According to PET-OMat-S (machine-learned potential), Ta₃Nb₂VN₆ (space group P6̄) has an elastic Debye temperature of 563.1 K.
According to PET-OMAD-S (machine-learned potential), Mg₄Te₃S (space group Pm3̄m) has an elastic Debye temperature of 319.6 K.